We ran HISS on a Si dangling bond (backed by two Si and one Ge) with added OH near the interface of HfO2/SiO2 on Si0.75Ge0.25(001) strained to Si (0.5 Å into the Si0.75Ge0.25 from interface 1, the upper (001) face of Si0.75Ge0.25 against SiO2) (remark: one site in one model; the site was built around H, so may be tight; a lower structure may be missing; not checked against measurements) and found that its passivation reaction energy (negative if exothermic) exchanging atoms with O2 molecules and H2 molecules (Fermi level at mid-gap of Si0.75Ge0.25) is -4.51 eV and its passivation reaction energy (negative if exothermic) from H2O, releasing 1/2 H2 (Fermi level at mid-gap of Si0.75Ge0.25) is -1.76 eV.
When vacancy-assisted Si migration in W<sub>2</sub>C (tungsten semicarbide) [P-31m] (on W's site, paired with a vacancy of W) is calculated with optB86b-vdW on r2SCAN geometries (remark: not checked against measurements; activation energies built on it missed their lab check), the migration barrier E<sub>m</sub> (∥ [001]) is 2.75 eV, the upper bound on the 3D migration barrier is 2.94 eV and the E<sub>saddle</sub>,max (solute hops) − E<sub>min</sub> (solute–vacancy pair) is 2.75 eV.
When self-trapped holes (a peroxide at charge +2) in amorphous InGaZnO4 of low density (4.75 g/cm³) (on atoms within a few Å of an O site at the top of the valence band, originally bonded to Zn at 2.00 Å, Zn at 2.07 Å, Zn at 2.18 Å, In at 2.20 Å) is calculated with DFT-HSE06 (remark: a learned potential made the glass; not checked against measurements, and a related check on crystals missed; one site in one model), the E<sub>c</sub> − ε(2+/0) is 2.06 eV and the ε(2+/0) − E<sub>v</sub> is 0.55 eV.
When an O atom (neighbours Ga at 1.87 Å (which has 4 O), In at 2.17 Å (5 O), In at 2.21 Å (6 O); 2.96 Å from the defect) at an O vacancy (charge 0; the missing O was bonded to 1 In, 1 Ga and 2 Zn; nearest metals Ga at 1.7 Å, Zn at 1.8 Å, Zn at 1.9 Å, In at 2.6 Å and Ga at 3.3 Å) in amorphous oxide with a metal composition of In:Ga:Zn = 3:1:2 is calculated with DFT-r2SCAN (remark: not checked against measurements; a learned potential made the glass; with the core hole its sign may differ), the O 1s binding energy shift in the initial-state approximation, relative to the O mean in the pristine film is 0.25 eV and the initial-state O 1s core-level binding energy shift relative to the same atom in the defect-free structure is 0.40 eV.
When PhEt adsorbed on α-cristobalite SiO2(101) with 4.9 single silanols per nm² (coverage 0.61 per nm², intact) is calculated with ωB97M-V//r2SCAN+rVV10 (remark: the same calculation in r2SCAN+rVV10 missed its lab check), the binding energy to the surface (negative if bound) is -0.73 eV.
When a shorted capacitor of polar (Pca21) HfO2 (001) between Nb(110) electrodes (8 cation planes thick, bcc Nb strained to fit the film, abrupt single-domain model, polarization counted from cubic fluorite) is calculated with LDA on r2SCAN+rVV10 geometries (remark: the same calculation in r2SCAN+rVV10 missed its lab check; includes any change in the interface's bonding), the ΔΦ<sub>B</sub> for electrons (P away from electrode − P toward electrode) is -0.24 eV.
When tetrakis(dimethylamido)titanium adsorbed on a full inhibitor layer of acetic acid (bound by AcOH + NH2* → C2H3O2* + NH3; 4.3 per nm²), less one molecule per cell, on amorphous Si3N4 with 4.3 NH2 and 4.3 NH per nm² (1.16 nm² cell) is calculated with transition-state theory on optB88-vdW//r2SCAN+rVV10 (remark: not checked against measurements; one patch of a glass that a learned potential made; the slab has a lower form; with estimated vibrations), the activation energy of non-dissociative desorption at 250 °C (Arrhenius) is 0.97 eV, the base-10 logarithm of the rate constant for desorption of the intact molecule in s⁻¹ at 150 °C is 7.3, the base-10 logarithm of the rate constant for desorption of the intact molecule in s⁻¹ at 250 °C is 9.5 and the base-10 logarithm of the rate constant for desorption of the intact molecule in s⁻¹ at 350 °C is 11.0.
We ran transition-state theory on r2SCAN+rVV10 on the reaction MoOF4 → MoOF3* + F* at a full inhibitor layer of (dimethylamino)trimethylsilane (bound by SiMe3(NMe2) → SiC5H14N* + ½ H2; 2.0 per nm²), less one molecule per cell, on clean (110) surface of molybdenum (1.54 nm² cell, gas at 10 Pa) (remark: not checked against measurements; an upper limit; with estimated vibrations) and found that its log10 of the net rate per site in s⁻¹ at 250 °C, ignoring competing reactions is 4.2, its log10 of the net rate per site in s⁻¹ at 400 °C, ignoring competing reactions is 4.2 and its log10 of the net rate per site in s⁻¹ at 550 °C, ignoring competing reactions is 4.1.